Relaxed structures from a DFT study of Ga on Al's site at the Al core of the 30° Shockley partial in AlSb (F-43m)

They can include metastable forms and reference structures, such as a clean host or a free molecule. Learned potentials proposed many of the starting structures, and made any amorphous part.

The defect in the perfect supercell (Al287GaSb288, charge -2), relaxed in r2SCAN:
576
Lattice="22.7057 -21.4071 0 22.7057 21.4071 0 0 0 17.4789" pbc="T T T"
Sb 22.704 -18.732 0
Al 25.227 -17.84 0
Sb 17.659 -15.165 0
Sb 25.228 -15.164 0
Al 20.181 -14.273 0
Al 27.751 -14.271 0
Sb 12.613 -11.597 0
Sb 20.182 -11.597 0
Sb 27.751 -11.595 0
Al 15.135 -10.705 0
Al 22.705 -10.705 0
Al 30.274 -10.703 0
Sb 15.136 -8.029 0
Sb 22.704 -8.029 0
Sb 30.277 -8.028 -0.001
Al 10.089 -7.137 0
Al 17.658 -7.137 0
Al 25.228 -7.137 0
Al 32.801 -7.135 -0.001
Sb 10.09 -4.461 0
Sb 17.658 -4.461 0
Sb 25.227 -4.461 0
Sb 32.795 -4.46 0.001
Sb 40.365 -4.462 -0.001
Al 5.044 -3.569 -0.001
Al 12.613 -3.569 0
Al 20.181 -3.569 0
Al 27.75 -3.569 0
Al 35.319 -3.575 -0.002
Sb 5.045 -0.893 0
Sb 12.613 -0.893 0
Sb 20.181 -0.893 0
Sb 27.75 -0.893 0
Sb 42.887 -0.893 0
Al -0.002 -0.001 -0.001
Al 7.567 -0.001 0
Al 15.136 -0.001 0
Al 22.704 -0.001 0
Al 30.273 -0.001 0
Al 37.841 -0.003 -0.001
Sb 7.567 2.675 0
Sb 15.136 2.675 -0.001
Sb 22.704 2.675 0
Sb 30.273 2.675 0
Sb 37.842 2.674 0
Al 10.09 3.567 0
Al 17.658 3.566 0
Al 25.227 3.566 0
Al 32.796 3.566 -0.001
Al 40.364 3.566 0
Sb 10.091 6.244 0
Sb 17.659 6.243 0
Sb 25.227 6.243 -0.001
Sb 32.796 6.242 0
Al 12.614 7.135 0
Al 20.181 7.135 -0.001
Al 27.75 7.134 0
Al 35.318 7.134 0
Sb 12.615 9.811 0.001
Sb 20.182 9.811 -0.001
Sb 27.75 9.81 -0.001
Al 22.704 10.703 -0.001
Al 30.272 10.702 -0.001
Sb 22.704 13.379 0
Sb 30.273 13.378 0
Al 25.227 14.27 -0.001
Sb 25.227 16.946 0
Al 20.181 17.838 -0.001
Al 21.443 -17.84 2.185
Sb 21.443 -15.164 2.185
Sb 29.012 -15.164 2.185
Al 16.398 -14.273 2.185
Al 23.966 -14.273 2.185
Sb 16.397 -11.597 2.185
Sb 23.966 -11.596 2.185
Sb 31.535 -11.596 2.185
Al 11.352 -10.706 2.185
Al 18.92 -10.705 2.185
Al 26.489 -10.704 2.185
Sb 11.351 -8.029 2.185
Sb 18.92 -8.029 2.185
Sb 26.49 -8.028 2.185
Sb 34.058 -8.027 2.185
Al 13.874 -7.138 2.185
Al 21.443 -7.137 2.185
Al 29.013 -7.137 2.184
Al 36.58 -7.137 2.179
Sb 6.306 -4.461 2.184
Sb 13.874 -4.461 2.185
Sb 21.443 -4.461 2.185
Sb 29.012 -4.46 2.185
Sb 36.581 -4.461 2.185
Al 8.829 -3.569 2.184
Al 16.397 -3.569 2.185
Al 23.966 -3.569 2.185
Al 31.534 -3.568 2.186
Al 39.103 -3.569 2.184
Sb 1.26 -0.893 2.184
Sb 8.829 -0.893 2.184
Sb 16.397 -0.893 2.184
Sb 23.966 -0.893 2.185
Sb 31.535 -0.892 2.185
Sb 39.103 -0.893 2.184
Al 3.783 -0.002 2.185
Al 11.351 -0.001 2.185
Al 18.919 -0.001 2.185
Al 26.488 -0.001 2.185
Al 34.058 -0.003 2.183
Al 41.626 -0.002 2.184
Sb 3.783 2.675 2.185
Sb 11.352 2.675 2.185
Sb 18.92 2.675 2.184
Sb 26.489 2.675 2.184
Sb 34.058 2.673 2.184
Sb 41.626 2.675 2.185
Al 6.306 3.567 2.184
Al 13.874 3.567 2.184
Al 21.442 3.567 2.185
Al 29.011 3.567 2.185
Al 36.581 3.566 2.185
Sb 13.875 6.243 2.185
Sb 21.442 6.243 2.184
Sb 29.011 6.243 2.184
Sb 36.58 6.242 2.185
Al 8.829 7.135 2.185
Al 16.397 7.136 2.184
Al 23.965 7.135 2.184
Al 31.535 7.134 2.184
Sb 16.397 9.813 2.184
Sb 23.965 9.811 2.184
Sb 31.534 9.81 2.184
Al 11.352 10.704 2.184
Al 18.919 10.703 2.184
Al 26.488 10.702 2.184
Sb 18.918 13.379 2.183
Sb 26.488 13.378 2.184
Al 21.442 14.27 2.184
Al 29.011 14.27 2.185
Sb 21.443 16.946 2.184
Al 23.966 17.838 2.184
Sb 22.704 -18.732 4.37
Al 25.227 -17.84 4.37
Sb 17.659 -15.165 4.37
Sb 25.227 -15.164 4.37
Al 20.181 -14.272 4.37
Al 27.75 -14.272 4.37
Sb 12.613 -11.597 4.37
Sb 20.182 -11.597 4.37
Sb 27.75 -11.596 4.37
Al 15.135 -10.705 4.37
Al 22.705 -10.705 4.37
Al 30.274 -10.705 4.37
Sb 15.136 -8.029 4.37
Sb 22.705 -8.029 4.37
Sb 30.273 -8.029 4.37
Al 10.09 -7.137 4.37
Al 17.659 -7.137 4.37
Al 25.228 -7.137 4.37
Al 32.796 -7.137 4.37
Sb 10.09 -4.461 4.369
Sb 17.659 -4.461 4.37
Sb 25.227 -4.461 4.37
Sb 32.796 -4.461 4.37
Sb 40.364 -4.461 4.369
Al 5.044 -3.569 4.37
Al 12.613 -3.569 4.37
Al 20.181 -3.569 4.37
Al 27.75 -3.569 4.37
Al 35.319 -3.57 4.369
Sb 5.044 -0.893 4.37
Sb 12.613 -0.893 4.37
Sb 20.181 -0.893 4.37
Sb 27.75 -0.893 4.37
Sb 35.319 -0.894 4.369
Sb 42.887 -0.893 4.369
Al -0.002 -0.001 4.37
Al 7.567 -0.001 4.369
Al 15.136 -0.001 4.37
Al 22.704 -0.001 4.37
Al 30.273 -0.002 4.37
Al 37.842 -0.002 4.369
Sb 7.567 2.675 4.369
Sb 15.136 2.675 4.369
Sb 22.704 2.675 4.369
Sb 30.273 2.675 4.369
Sb 37.842 2.675 4.37
Al 10.09 3.567 4.37
Al 17.658 3.567 4.369
Al 25.227 3.567 4.369
Al 32.796 3.565 4.369
Al 40.364 3.566 4.37
Sb 10.09 6.243 4.369
Sb 17.658 6.243 4.369
Sb 25.227 6.243 4.369
Sb 32.796 6.242 4.369
Al 12.613 7.135 4.369
Al 20.181 7.135 4.369
Al 27.75 7.134 4.369
Al 35.318 7.134 4.37
Sb 12.613 9.811 4.369
Sb 20.181 9.811 4.369
Sb 27.75 9.81 4.369
Al 15.136 10.703 4.369
Al 22.704 10.703 4.369
Al 30.273 10.702 4.369
Sb 15.136 13.379 4.367
Sb 22.703 13.379 4.369
Sb 30.273 13.378 4.369
Al 17.658 14.27 4.369
Al 25.226 14.27 4.369
Sb 25.227 16.946 4.369
Al 20.181 17.838 4.369
Al 21.443 -17.841 6.555
Sb 21.443 -15.165 6.554
Sb 29.012 -15.165 6.554
Al 16.398 -14.273 6.555
Al 23.966 -14.273 6.555
Sb 16.397 -11.597 6.555
Sb 23.966 -11.597 6.555
Sb 31.535 -11.596 6.554
Al 11.352 -10.706 6.555
Al 18.92 -10.705 6.555
Al 26.489 -10.704 6.555
Sb 11.351 -8.03 6.554
Sb 18.92 -8.029 6.554
Sb 26.489 -8.028 6.555
Sb 34.058 -8.028 6.555
Al 13.874 -7.138 6.555
Al 21.443 -7.137 6.555
Al 29.011 -7.137 6.554
Al 36.58 -7.137 6.554
Sb 6.306 -4.462 6.554
Sb 13.874 -4.462 6.554
Sb 21.443 -4.461 6.554
Sb 29.012 -4.461 6.555
Sb 36.58 -4.461 6.554
Al 8.829 -3.57 6.554
Al 16.397 -3.57 6.554
Al 23.965 -3.569 6.555
Al 31.534 -3.569 6.555
Al 39.103 -3.569 6.554
Sb 1.26 -0.893 6.554
Sb 8.829 -0.894 6.554
Sb 16.397 -0.894 6.554
Sb 23.966 -0.893 6.555
Sb 31.535 -0.893 6.555
Sb 39.103 -0.893 6.554
Al 3.783 -0.002 6.554
Al 11.351 -0.002 6.554
Al 18.919 -0.001 6.554
Al 26.488 -0.001 6.554
Al 34.058 -0.001 6.554
Al 41.626 -0.002 6.554
Sb 3.783 2.675 6.555
Sb 11.351 2.675 6.554
Sb 18.92 2.676 6.554
Sb 26.489 2.675 6.554
Sb 34.057 2.674 6.554
Sb 41.626 2.675 6.554
Al 6.306 3.566 6.554
Al 13.874 3.567 6.554
Al 21.442 3.567 6.554
Al 29.011 3.567 6.554
Al 36.58 3.566 6.555
Sb 13.874 6.243 6.554
Sb 21.442 6.243 6.554
Sb 29.012 6.242 6.554
Sb 36.58 6.242 6.554
Al 8.829 7.135 6.554
Al 16.396 7.135 6.554
Al 23.965 7.135 6.554
Al 31.535 7.133 6.554
Sb 16.397 9.811 6.555
Sb 23.965 9.811 6.554
Sb 31.534 9.81 6.554
Al 11.351 10.703 6.555
Al 18.919 10.703 6.554
Al 26.488 10.702 6.554
Sb 18.919 13.379 6.554
Sb 26.488 13.378 6.554
Al 21.442 14.271 6.554
Al 29.011 14.269 6.554
Sb 21.443 16.947 6.554
Al 23.966 17.838 6.554
Sb 22.705 -18.732 8.74
Al 25.227 -17.84 8.74
Sb 17.659 -15.165 8.74
Sb 25.227 -15.164 8.74
Al 20.182 -14.272 8.74
Al 27.75 -14.272 8.739
Sb 12.613 -11.597 8.739
Sb 20.182 -11.597 8.74
Sb 27.751 -11.596 8.739
Al 15.136 -10.705 8.74
Al 22.705 -10.705 8.74
Al 30.274 -10.704 8.739
Sb 15.136 -8.029 8.74
Sb 22.705 -8.028 8.74
Sb 30.273 -8.028 8.739
Al 10.089 -7.137 8.739
Al 17.659 -7.137 8.74
Al 25.228 -7.137 8.74
Al 32.796 -7.137 8.739
Sb 10.09 -4.461 8.739
Sb 17.659 -4.461 8.739
Sb 25.227 -4.46 8.74
Sb 32.796 -4.46 8.74
Sb 40.365 -4.461 8.739
Al 5.044 -3.569 8.739
Al 12.613 -3.569 8.739
Al 20.182 -3.569 8.74
Al 27.75 -3.569 8.74
Al 35.319 -3.569 8.738
Sb 5.044 -0.893 8.739
Sb 12.613 -0.893 8.739
Sb 20.181 -0.893 8.739
Sb 27.75 -0.893 8.739
Sb 35.319 -0.893 8.739
Sb 42.888 -0.893 8.739
Al -0.001 -0.001 8.739
Al 7.567 -0.001 8.739
Al 15.136 -0.001 8.739
Al 22.704 -0.001 8.739
Al 30.273 -0.001 8.74
Al 37.842 -0.002 8.739
Sb 7.567 2.675 8.739
Sb 15.136 2.675 8.739
Sb 22.704 2.675 8.739
Sb 30.273 2.675 8.739
Sb 37.842 2.675 8.74
Al 10.09 3.567 8.739
Al 17.658 3.568 8.739
Al 25.227 3.566 8.739
Al 32.796 3.565 8.739
Al 40.364 3.566 8.739
Sb 10.09 6.243 8.739
Sb 17.658 6.244 8.74
Sb 25.227 6.243 8.739
Sb 32.796 6.242 8.739
Al 12.613 7.135 8.739
Al 20.181 7.135 8.739
Al 27.75 7.134 8.739
Al 35.318 7.134 8.74
Sb 12.613 9.811 8.74
Sb 20.181 9.811 8.739
Sb 27.75 9.81 8.739
Al 15.136 10.703 8.74
Al 22.704 10.703 8.739
Al 30.272 10.702 8.739
Sb 15.136 13.379 8.741
Sb 22.704 13.379 8.739
Sb 30.273 13.378 8.739
Al 17.659 14.27 8.74
Al 25.226 14.27 8.739
Sb 25.227 16.946 8.739
Al 20.181 17.838 8.739
Al 21.444 -17.84 10.924
Sb 21.444 -15.164 10.924
Sb 29.012 -15.164 10.924
Al 16.398 -14.274 10.925
Al 23.966 -14.273 10.925
Sb 16.398 -11.597 10.925
Sb 23.967 -11.596 10.925
Sb 31.535 -11.596 10.925
Al 11.352 -10.706 10.924
Al 18.92 -10.705 10.925
Al 26.489 -10.704 10.925
Sb 11.351 -8.03 10.924
Sb 18.921 -8.029 10.925
Sb 26.49 -8.028 10.925
Sb 34.057 -8.027 10.924
Al 13.874 -7.138 10.924
Al 21.443 -7.137 10.925
Al 29.013 -7.136 10.925
Al 36.578 -7.134 10.927
Sb 6.306 -4.461 10.924
Sb 13.874 -4.462 10.924
Sb 21.443 -4.461 10.924
Sb 29.012 -4.46 10.925
Sb 36.581 -4.459 10.923
Al 8.829 -3.57 10.924
Al 16.397 -3.569 10.924
Al 23.965 -3.569 10.925
Al 31.534 -3.568 10.924
Al 39.104 -3.569 10.924
Sb 1.26 -0.893 10.924
Sb 8.829 -0.893 10.924
Sb 16.397 -0.893 10.924
Sb 23.966 -0.893 10.924
Sb 31.535 -0.892 10.925
Sb 39.104 -0.893 10.924
Al 3.783 -0.001 10.924
Al 11.351 -0.001 10.924
Al 18.919 -0.001 10.924
Al 26.488 -0.001 10.924
Al 34.058 -0.003 10.925
Al 41.627 -0.002 10.924
Sb 3.783 2.675 10.924
Sb 11.352 2.675 10.924
Sb 18.92 2.675 10.924
Sb 26.488 2.675 10.924
Sb 34.058 2.674 10.924
Sb 41.626 2.675 10.924
Al 6.306 3.567 10.924
Al 13.874 3.567 10.924
Al 21.442 3.567 10.924
Al 29.011 3.567 10.924
Al 36.581 3.566 10.925
Sb 13.875 6.243 10.924
Sb 21.443 6.243 10.924
Sb 29.012 6.243 10.924
Sb 36.58 6.242 10.924
Al 8.829 7.135 10.924
Al 16.396 7.137 10.925
Al 23.966 7.135 10.924
Al 31.535 7.134 10.924
Sb 16.396 9.814 10.926
Sb 23.966 9.811 10.923
Sb 31.534 9.81 10.924
Al 11.352 10.704 10.924
Al 18.92 10.703 10.924
Al 26.489 10.702 10.924
Sb 18.918 13.379 10.926
Sb 26.488 13.378 10.923
Al 21.442 14.271 10.925
Al 29.011 14.27 10.924
Sb 21.443 16.947 10.924
Al 23.966 17.838 10.924
Sb 22.705 -18.732 13.109
Al 25.227 -17.84 13.109
Sb 17.659 -15.165 13.109
Sb 25.228 -15.164 13.11
Al 20.181 -14.273 13.109
Al 27.751 -14.272 13.109
Sb 12.613 -11.597 13.109
Sb 20.182 -11.597 13.109
Sb 27.752 -11.595 13.109
Al 15.135 -10.705 13.109
Al 22.705 -10.705 13.109
Al 30.275 -10.703 13.11
Sb 15.136 -8.029 13.109
Sb 22.705 -8.029 13.109
Sb 30.276 -8.028 13.111
Al 10.089 -7.137 13.109
Al 17.658 -7.137 13.109
Al 25.228 -7.137 13.11
Al 32.8 -7.135 13.111
Sb 10.09 -4.461 13.109
Sb 17.658 -4.461 13.109
Sb 25.227 -4.461 13.109
Sb 32.796 -4.46 13.109
Sb 40.366 -4.461 13.109
Al 5.044 -3.569 13.109
Al 12.613 -3.569 13.109
Al 20.181 -3.569 13.109
Al 27.75 -3.569 13.109
Al 35.32 -3.574 13.11
Sb 5.044 -0.893 13.109
Sb 12.613 -0.893 13.109
Sb 20.181 -0.893 13.109
Sb 27.75 -0.893 13.109
Sb 35.32 -0.896 13.11
Sb 42.888 -0.893 13.109
Al -0.001 -0.001 13.109
Al 7.567 -0.001 13.108
Al 15.136 -0.001 13.109
Al 22.704 -0.001 13.109
Al 30.273 -0.001 13.11
Al 37.842 -0.002 13.11
Sb 7.567 2.675 13.109
Sb 15.136 2.675 13.109
Sb 22.704 2.675 13.109
Sb 30.273 2.675 13.109
Sb 37.842 2.674 13.11
Al 10.09 3.567 13.109
Al 17.659 3.567 13.109
Al 25.227 3.566 13.109
Al 32.796 3.566 13.109
Al 40.364 3.566 13.109
Sb 10.09 6.243 13.109
Sb 17.659 6.243 13.109
Sb 25.227 6.243 13.108
Sb 32.796 6.242 13.109
Al 12.613 7.134 13.109
Al 20.182 7.134 13.109
Al 27.75 7.134 13.109
Al 35.318 7.134 13.109
Sb 12.613 9.811 13.109
Sb 20.182 9.811 13.108
Sb 27.75 9.81 13.108
Al 15.134 10.704 13.114
Al 22.704 10.702 13.108
Al 30.272 10.702 13.109
Sb 15.133 13.381 13.114
Sb 22.705 13.379 13.109
Sb 30.273 13.378 13.109
Al 17.656 14.271 13.112
Al 25.227 14.27 13.108
Sb 25.227 16.946 13.109
Al 20.182 17.838 13.108
Al 21.442 -17.841 15.294
Sb 21.443 -15.165 15.294
Sb 29.013 -15.163 15.294
Al 16.398 -14.274 15.294
Al 23.966 -14.273 15.294
Sb 16.397 -11.597 15.294
Sb 23.966 -11.597 15.294
Sb 31.538 -11.593 15.295
Al 11.351 -10.706 15.294
Al 18.92 -10.705 15.294
Al 26.489 -10.704 15.294
Sb 11.351 -8.03 15.294
Sb 18.92 -8.029 15.294
Sb 26.49 -8.028 15.294
Sb 34.066 -8.024 15.295
Al 13.874 -7.138 15.294
Al 21.443 -7.137 15.294
Al 29.013 -7.136 15.294
Ga 36.581 -7.138 15.291
Sb 6.306 -4.461 15.293
Sb 13.874 -4.462 15.294
Sb 21.443 -4.461 15.294
Sb 29.012 -4.46 15.294
Sb 36.58 -4.472 15.293
Al 8.829 -3.57 15.294
Al 16.397 -3.57 15.294
Al 23.965 -3.569 15.294
Al 31.535 -3.568 15.294
Al 39.102 -3.575 15.293
Sb 1.261 -0.893 15.294
Sb 8.829 -0.893 15.293
Sb 16.397 -0.893 15.294
Sb 23.966 -0.893 15.294
Sb 31.535 -0.893 15.294
Sb 39.101 -0.897 15.294
Al 3.783 -0.001 15.294
Al 11.351 -0.001 15.294
Al 18.919 -0.001 15.294
Al 26.488 -0.001 15.294
Al 34.058 -0.002 15.294
Al 41.625 -0.004 15.294
Sb 3.783 2.675 15.294
Sb 11.351 2.675 15.294
Sb 18.92 2.675 15.293
Sb 26.488 2.675 15.294
Sb 34.058 2.674 15.294
Sb 41.625 2.673 15.294
Al 6.306 3.567 15.294
Al 13.874 3.567 15.294
Al 21.442 3.567 15.294
Al 29.011 3.567 15.294
Al 36.58 3.566 15.294
Sb 13.874 6.243 15.294
Sb 21.443 6.243 15.293
Sb 29.011 6.243 15.294
Sb 36.58 6.242 15.294
Al 8.83 7.137 15.294
Al 16.397 7.135 15.294
Al 23.965 7.135 15.293
Al 31.534 7.134 15.294
Sb 16.398 9.81 15.295
Sb 23.966 9.811 15.293
Sb 31.534 9.81 15.293
Al 11.356 10.706 15.295
Al 18.92 10.703 15.293
Al 26.489 10.702 15.293
Sb 18.921 13.379 15.294
Sb 26.488 13.378 15.293
Al 21.443 14.271 15.293
Al 29.012 14.27 15.294
Sb 21.443 16.947 15.293
Al 23.967 17.838 15.293
Sb 35.32 -0.897 17.477
Al 15.136 10.706 17.477
Sb 15.133 13.382 17.47
Al 17.656 14.27 17.475
